{"compound": "monoclinic ZrO2", "space_group": "P21/c", "system": "S on O's site, charge +1, spin 1/2, on the O site with 3 Zr at a mean 2.09 Å, about C1 symmetry, nucleus: Zr with 6 O at 2.06 to 2.27 Å and 1 S at 2.45 Å, 2.45 Å from the atom with the most spin", "method": "PBEsol on HSE06 geometries", "remark": "this charge is never the stable one; the sign means little, as η is near 1", "⁹¹Zr quadrupole coupling constant CQ [MHz]": 34.7}
{"compound": "ordered Hf0.5Zr0.5O2", "space_group": "Pc, No. 7", "system": "substitutional platinum impurity at the hafnium site (PtHf), polar orthorhombic phase, Hf and Zr in alternate (001) planes, charge -3, spin 1/2, about C1 symmetry, nucleus: Zr with 7 O at 2.02 to 2.33 Å and 1 Pt at 2.77 Å, 2.77 Å from the atom with the most spin", "method": "DD-PBE0 on HSE06 geometries", "remark": "not checked against measurements; this charge is never the stable one", "⁹¹Zr quadrupole coupling constant CQ [MHz]": -34.7}